Computed values

PBE0-D3(BJ) on r2SCAN+rVV10 geometries run on amorphous organosilicate dielectric (SiCOH) containing one -CH3 group per silicon atom (simulated as Si22C22O33H66), reaction Si-O + CH3OH → Si-OCH3 + H-O of one molecule with one Si-O bond, at one 1.64 Å bond picked for a low transition state, with the attacked Si bonded to 3 O and 1 C, and the leaving O to 2 Si at an angle of 127° to the bond (remark: barely checked against measurements; the glass is a bond-switching model; probably about 0.2 eV too low, to judge by coupled cluster on molecules) finished: reaction barrier measured from the free molecule and the empty glass = 1.08 eV, barrier height from the molecule's lowest-energy configuration adjacent to the bond = 1.62 eV
r2SCAN+rVV10 run on amorphous TeO2, reaction Te-O + HF → Te-F + H-O of one molecule with one Te-O bond, lowest found in a search over such bonds (remark: barely checked against measurements; a learned potential made the glass; probably about 0.2 eV too low, to judge by coupled cluster on molecules; the molecule may have easier ways to react) finished: reaction barrier measured from the free molecule and the empty glass = -0.26 eV
r2SCAN on r2SCAN+rVV10 geometries run on amorphous Y2O3, reaction Y-O + NH3 → Y-NH2 + H-O of one molecule with one Y-O bond, at one 2.16 Å bond picked as typical, with the attacked Y bonded to 6 O, and the leaving O to 4 Y at angles of 87°, 100° and 105° to the bond (remark: barely checked against measurements; a learned potential made the glass; other bonds change too; probably about 0.2 eV too low, to judge by coupled cluster on molecules; the search is unsure in glasses with a metal; the attacked bond doesn't fully break; includes a lasting rearrangement of the glass) finished: reaction barrier measured from the free molecule and the empty glass = 1.89 eV
rev-vdW-DF2 on r2SCAN+rVV10 geometries run on glassy Ta2O5, reaction Ta-O + H2S → Ta-SH + H-O of one molecule with one Ta-O bond, at one 1.94 Å bond picked for a low product, with the attacked Ta bonded to 6 O, and the leaving O to 2 Ta at an angle of 133° to the bond (remark: barely checked against measurements; a learned potential made the glass; other bonds change too; probably about 0.2 eV too low, to judge by coupled cluster on molecules; the search is unsure in glasses with a metal; the attacked bond doesn't fully break; a higher saddle may lie on the way) finished: reaction barrier measured from the free molecule and the empty glass = 3.51 eV
r2SCAN on r2SCAN+rVV10 geometries run on SiOₓ (amorphous, x = 1.5, cell formula Si44O66), reaction Si-Si + HCl → Si-Cl + H-Si of one molecule with one Si-Si bond, at one 2.42 Å bond picked for a low product, with the attacked Si bonded to 2 O and 2 Si, and the leaving Si to 2 O and 2 Si at angles of 102°, 111° and 117° to the bond (remark: barely checked against measurements; the glass is a bond-switching model; other bonds change too; probably about 0.2 eV too low, to judge by coupled cluster on molecules; the highest of 3 saddles) finished: reaction barrier measured from the free molecule and the empty glass = 1.77 eV, barrier height from the molecule's lowest-energy configuration adjacent to the bond = 1.70 eV
RPBE//r2SCAN+rVV10 run on Si(100)-(2×1) surface with every surface dimer terminated by one Cl per atom, etch step Cl(g) → Cl (on its neighbour Si), with none of the surface's bonds parted (the first reaction of Cl• near the Si-Si back bond of (*Si)2(*SiCl)SiCl; doped with As; As in place of a subsurface Si, two bonds from the site), 1.18 nm² cell (remark: r2SCAN+rVV10 missed its lab check on barriers; a lower path may exist; another bond may react more easily; semilocal DFT tends to lower or remove radicals' barriers; the etchant has already bound at the start; the saddle may be that of another motion; without the halogen atom's spin-orbit coupling) finished: ΔE_TS (relative to the separated reactants) = -1.96 eV
PBE0-D3(BJ) on r2SCAN+rVV10 geometries run on glassy MgSiO3, reaction Mg-O + H2 → Mg-H + H-O of one molecule with one Mg-O bond, at one 2.02 Å bond picked for a low product, with the attacked Mg bonded to 5 O, and the leaving O to 1 Si and 2 Mg at angles of 91° and 137° to the bond (remark: barely checked against measurements; a learned potential made the glass; other bonds change too; probably about 0.2 eV too low, to judge by coupled cluster on molecules; the search is unsure in glasses with a metal; counted from a lower form of the glass) finished: reaction barrier measured from the free molecule and the empty glass = 2.18 eV
r2SCAN+rVV10 run on glassy GeSe2, reaction Se-Se + H2 → Se-H + H-Se of one molecule with one Se-Se bond, at one 2.35 Å bond picked as typical, with the attacked Se bonded to 1 Se and 1 Ge, and the leaving Se to 1 Se and 1 Ge at an angle of 94° to the bond (remark: barely checked against measurements; a learned potential made the glass; other bonds change too; probably about 0.2 eV too low, to judge by coupled cluster on molecules) finished: reaction barrier measured from the free molecule and the empty glass = 1.59 eV, barrier height from the molecule's lowest-energy configuration adjacent to the bond = 1.71 eV
r2SCAN+rVV10 run on a-SiOCN containing 11 at.% H (Si40O40N18C10H14 cell), reaction Si-C + HCl → Si-Cl + H-C of one molecule with one Si-C bond, lowest found in a search over such bonds (remark: barely checked against measurements; the glass is a bond-switching model; probably about 0.2 eV too low, to judge by coupled cluster on molecules; includes a lasting rearrangement of the glass; a higher saddle may lie on the way) finished: reaction barrier measured from the free molecule and the empty glass = 0.71 eV
PBE0-D3(BJ) on r2SCAN+rVV10 geometries run on glassy SnO2, reaction Sn-O + CH3OH → Sn-OCH3 + H-O of one molecule with one Sn-O bond, at one 1.92 Å bond picked for a low transition state, with the attacked Sn bonded to 6 O, and the leaving O to 2 Sn at an angle of 140° to the bond (remark: barely checked against measurements; a learned potential made the glass; other bonds change too; probably about 0.2 eV too low, to judge by coupled cluster on molecules; the search is unsure in glasses with a metal; the attacked bond doesn't fully break) finished: reaction barrier measured from the free molecule and the empty glass = 1.22 eV
r2SCAN+rVV10 run on glassy GeO2, reaction Ge-O + HCl → Ge-Cl + H-O of one molecule with one Ge-O bond, at one 1.74 Å bond picked for a low product, with the attacked Ge bonded to 4 O, and the leaving O to 2 Ge at an angle of 136° to the bond (remark: barely checked against measurements; a learned potential made the glass; probably about 0.2 eV too low, to judge by coupled cluster on molecules; the attacked bond doesn't fully break) finished: reaction barrier measured from the free molecule and the empty glass = 0.20 eV, barrier height from the molecule's lowest-energy configuration adjacent to the bond = 0.68 eV
rev-vdW-DF2 on r2SCAN+rVV10 geometries run on glassy ZnSnO3, reaction Sn-O + NH3 → Sn-NH2 + H-O of one molecule with one Sn-O bond, at one 2.06 Å bond picked as typical, with the attacked Sn bonded to 6 O, and the leaving O to 2 Zn and 2 Sn at angles of 91°, 98° and 104° to the bond (remark: barely checked against measurements; a learned potential made the glass; other bonds change too; probably about 0.2 eV too low, to judge by coupled cluster on molecules; the search is unsure in glasses with a metal; the attacked bond doesn't fully break; includes a lasting rearrangement of the glass) finished: reaction barrier measured from the free molecule and the empty glass = 2.38 eV
rev-vdW-DF2 on r2SCAN+rVV10 geometries run on amorphous GeS2, reaction S-S + HBr → S-Br + H-S of one molecule with one S-S bond, at one 2.06 Å bond picked for a low transition state, with the attacked S bonded to 1 S and 1 Ge, and the leaving S to 2 S at an angle of 107° to the bond (remark: barely checked against measurements; a learned potential made the glass; probably about 0.2 eV too low, to judge by coupled cluster on molecules; the highest of 3 saddles; a higher saddle may lie on the way) finished: reaction barrier measured from the free molecule and the empty glass = 0.71 eV, barrier height from the molecule's lowest-energy configuration adjacent to the bond = 1.10 eV
r2SCAN+rVV10 run on a-SiC:H (42 at.% H, Si40C44H60), reaction Si-Si + CH3OH → Si-OCH3 + H-Si of one molecule with one Si-Si bond, at one 2.47 Å bond picked as typical, with the attacked Si bonded to 3 C and 1 Si, and the leaving Si to 3 C and 1 Si at angles of 94°, 119° and 126° to the bond (remark: barely checked against measurements; the glass is a bond-switching model; probably about 0.2 eV too low, to judge by coupled cluster on molecules) finished: reaction barrier measured from the free molecule and the empty glass = 2.86 eV, barrier height from the molecule's lowest-energy configuration adjacent to the bond = 0.91 eV
HSE06-D3(BJ)//r2SCAN+rVV10 run on a-Si2N2O slab carrying 1.7 NH2, 3.4 OH and 3.4 NH per nm² of surface, etch step (*NH)(*O)SiF2 + HCl(g) → (*NH)SiClF2 + *OH (HCl breaking the Si-O back bond; once the site has reacted with 1 HF), at the Si that starts bonded to F at 1.58, F at 1.60, O at 1.62 and N at 1.68 Å, whose 1.62 Å bond breaks, 1.18 nm² cell (remark: r2SCAN+rVV10 missed its lab check on barriers; a higher saddle may lie on the way; its edge-sharing tetrahedra may be unusually reactive; one patch of a glass that a learned potential made; one site of one small amorphous model; the saddle covers only a later part of the step; the surface is metastable, as it has a lower form) finished: ΔE_TS vs. isolated reactants = 1.07 eV
rev-vdW-DF2 on r2SCAN+rVV10 geometries run on glassy Nb2O5, reaction Nb-O + H2 → Nb-H + H-O of one molecule with one Nb-O bond, at one 1.89 Å bond picked as typical, with the attacked Nb bonded to 7 O, and the leaving O to 2 Nb at an angle of 139° to the bond (remark: barely checked against measurements; a learned potential made the glass; other bonds change too; probably about 0.2 eV too low, to judge by coupled cluster on molecules; the search is unsure in glasses with a metal; reducing the cations instead may be far more favourable; the attacked bond doesn't fully break) finished: reaction barrier measured from the free molecule and the empty glass = 2.00 eV, barrier height from the molecule's lowest-energy configuration adjacent to the bond = 1.92 eV
r2SCAN on r2SCAN+rVV10 geometries run on amorphous silicon oxycarbide with 9% C and no H (modelled as Si42C10O64), reaction Si-C + CH3OH → Si-OCH3 + H-C of one molecule with one Si-C bond, at one 1.97 Å bond picked for a low product, with the attacked Si bonded to 3 O and 1 C, and the leaving C to 4 Si at angles of 100°, 110° and 111° to the bond (remark: barely checked against measurements; the glass is a bond-switching model; other bonds change too; probably about 0.2 eV too low, to judge by coupled cluster on molecules; the highest of 3 saddles; the H passes by way of another atom; a higher saddle may lie on the way) finished: reaction barrier measured from the free molecule and the empty glass = 1.33 eV, barrier height from the molecule's lowest-energy configuration adjacent to the bond = 1.64 eV
PBE0-D3(BJ) on r2SCAN+rVV10 geometries run on glassy La2Hf2O7, reaction Hf-O + NH3 → Hf-NH2 + H-O of one molecule with one Hf-O bond, at one typical bond (remark: barely checked against measurements; a learned potential made the glass; probably about 0.2 eV too low, to judge by coupled cluster on molecules; the search is unsure in glasses with a metal; the attacked bond doesn't fully break) finished: reaction barrier measured from the free molecule and the empty glass = 2.15 eV
rev-vdW-DF2 on r2SCAN+rVV10 geometries run on organosilicate glass (SiCOH) with CH2 as a quarter of its bridges (modelled as Si32C16O48H32), reaction Si-C + HBr → Si-Br + H-C of one molecule with one Si-C bond, at one 1.87 Å bond picked for a low transition state, with the attacked Si bonded to 2 O and 2 C, and the leaving C to 2 H and 2 Si at angles of 108°, 108° and 120° to the bond (remark: barely checked against measurements; the glass is a bond-switching model; probably about 0.2 eV too low, to judge by coupled cluster on molecules) finished: reaction barrier measured from the free molecule and the empty glass = 1.00 eV, barrier height from the molecule's lowest-energy configuration adjacent to the bond = 1.11 eV
PBE0-D3(BJ) on r2SCAN+rVV10 geometries run on Si52N56H16 model of Si-rich a-SiN:H with 13% hydrogen content, reaction Si-H + HCl → Si-Cl + H2 of one molecule with one Si-H bond, lowest found in a search over such bonds (remark: barely checked against measurements; the glass is a bond-switching model; probably about 0.2 eV too low, to judge by coupled cluster on molecules; the molecule may have easier ways to react) finished: reaction barrier measured from the free molecule and the empty glass = 0.18 eV
rev-vdW-DF2 on r2SCAN+rVV10 geometries run on glassy Hf2Si2O5N2, reaction Hf-N + H2 → Hf-H + H-N of one molecule with one Hf-N bond, lowest found in a search over such bonds (remark: barely checked against measurements; a learned potential made the glass; probably about 0.2 eV too low, to judge by coupled cluster on molecules; the search is unsure in glasses with a metal; not counting bonds whose product is barely a minimum; the attacked bond doesn't fully break) finished: reaction barrier measured from the free molecule and the empty glass = 0.57 eV
r2SCAN+rVV10 run on glassy GeSe, reaction Ge-Ge + HF → Ge-F + H-Ge of one molecule with one Ge-Ge bond, at one 2.53 Å bond picked as typical, with the attacked Ge bonded to 2 Se and 2 Ge, and the leaving Ge to 2 Se and 2 Ge at angles of 95°, 108° and 139° to the bond (remark: barely checked against measurements; a learned potential made the glass; probably about 0.2 eV too low, to judge by coupled cluster on molecules) finished: reaction barrier measured from the free molecule and the empty glass = 1.59 eV, barrier height from the molecule's lowest-energy configuration adjacent to the bond = 1.87 eV
RPBE//r2SCAN+rVV10 run on bare (-111) surface of monoclinic HfO2, reaction CCTBA → CO* + C11H10Co2O5* (dissociative adsorption), 1.31 nm² cell (remark: r2SCAN+rVV10 missed its lab check on barriers; a higher saddle may lie on the way; a lower path may exist) finished: energy of the transition state above the separated reactants = 3.97 eV, barrier for the reverse reaction = 1.28 eV
rev-vdW-DF2 on r2SCAN+rVV10 geometries run on amorphous AlN, reaction Al-N + H2S → Al-SH + H-N of one molecule with one Al-N bond, lowest found in a search over such bonds (remark: barely checked against measurements; a learned potential made the glass; probably about 0.2 eV too low, to judge by coupled cluster on molecules; the search is unsure in glasses with a metal; the molecule may have easier ways to react; the attacked bond doesn't fully break) finished: reaction barrier measured from the free molecule and the empty glass = 1.84 eV
rev-vdW-DF2 on r2SCAN+rVV10 geometries run on amorphous HfAl2O5, reaction Hf-O + NH3 → Hf-NH2 + H-O of one molecule with one Hf-O bond, at one 2 Å bond picked as typical, with the attacked Hf bonded to 7 O, and the leaving O to 1 Al and 2 Hf at angles of 103° and 121° to the bond (remark: barely checked against measurements; a learned potential made the glass; other bonds change too; probably about 0.2 eV too low, to judge by coupled cluster on molecules; the search is unsure in glasses with a metal; the attacked bond doesn't fully break) finished: reaction barrier measured from the free molecule and the empty glass = 2.63 eV, barrier height from the molecule's lowest-energy configuration adjacent to the bond = 1.79 eV
r2SCAN on r2SCAN+rVV10 geometries run on amorphous TiSi2O6, reaction Si-O + H2O → Si-OH + H-O of one molecule with one Si-O bond, at one 1.61 Å bond picked as typical, with the attacked Si bonded to 4 O, and the leaving O to 2 Si at an angle of 134° to the bond (remark: barely checked against measurements; a learned potential made the glass; other bonds change too; probably about 0.2 eV too low, to judge by coupled cluster on molecules; the search is unsure in glasses with a metal; the attacked bond doesn't fully break; counted from a lower form of the glass) finished: reaction barrier measured from the free molecule and the empty glass = 1.47 eV
r2SCAN on r2SCAN+rVV10 geometries run on SiOₓ (amorphous, x = 1.75, cell formula Si40O70), reaction Si-O + HCl → Si-Cl + H-O of one molecule with one Si-O bond, at one 1.63 Å bond picked as typical, with the attacked Si bonded to 4 O, and the leaving O to 2 Si at an angle of 137° to the bond (remark: barely checked against measurements; the glass is a bond-switching model; probably about 0.2 eV too low, to judge by coupled cluster on molecules) finished: reaction barrier measured from the free molecule and the empty glass = 1.75 eV, barrier height from the molecule's lowest-energy configuration adjacent to the bond = 1.73 eV
r2SCAN on r2SCAN+rVV10 geometries run on amorphous porous organosilicate (SiCOH) with a 2:3 molar ratio of methyl groups to silicon (Si27C18O45H54 structural model), reaction Si-CH3 + HBr → Si-Br + CH4 of one molecule with one Si-CH3 bond, at one 1.84 Å bond picked for a low product, with the attacked Si bonded to 3 O and 1 C, and the leaving C to 3 H and 1 Si at angles of 110°, 111° and 111° to the bond (remark: barely checked against measurements; the glass is a bond-switching model; probably about 0.2 eV too low, to judge by coupled cluster on molecules) finished: reaction barrier measured from the free molecule and the empty glass = 1.67 eV, barrier height from the molecule's lowest-energy configuration adjacent to the bond = 1.73 eV
rev-vdW-DF2//r2SCAN+rVV10 run on clean Pt(111), reaction Pt(MeCp)Me3 → C9H15Pt* + H* (dissociative adsorption), 1.07 nm² cell (remark: r2SCAN+rVV10 missed its lab check on barriers; its electronic state is in doubt) finished: energy of the transition state above the separated reactants = -0.39 eV, barrier for the reverse reaction = 0.96 eV
r2SCAN+rVV10 run on clean InAs(001)-β2(2×4), reaction AsH2C(CH3)3(g) → AsHC(CH3)3* + H* (dissociative adsorption) at the two atoms of one dimer (bare As and bare As), the dimer is a top one, 2.96 nm² cell (remark: this method missed its lab check on barriers) finished: energy of the transition state above the separated reactants = 0.45 eV, reverse barrier from an intermediate = 1.40 eV
HSE06-D3(BJ)//r2SCAN+rVV10 with a ωB97M-V cluster correction run on β-Si3N4(0001) with 6.0 NH2 and 6.0 NH per nm², reaction N-H* + SnCl4 → N-SnCl3* + HCl (first ligand exchange), 1.50 nm² cell (remark: r2SCAN+rVV10 missed its lab check on barriers) finished: ΔE_TS (vs. separated reactants) = 0.03 eV, ΔE‡_rev (adsorbed products → TS) = 0.05 eV
rev-vdW-DF2 on r2SCAN+rVV10 geometries run on a-Si:H with 10 at.% H (H12Si108 model), reaction Si-H + HBr → Si-Br + H2 of one molecule with one Si-H bond, at one 1.49 Å bond picked for a low transition state, with the attacked Si bonded to H at 1.49, Si at 2.37, Si at 2.42 and Si at 2.48 Å, and the leaving H to 1 Si (remark: barely checked against measurements; a learned potential made the glass; other bonds change too; some cells of the glass have a lower form; probably about 0.2 eV too low, to judge by coupled cluster on molecules; the highest of 3 saddles; a higher saddle may lie on the way; the gap nearly closes, so one determinant may be unreliable) finished: reaction barrier measured from the free molecule and the empty glass = -0.02 eV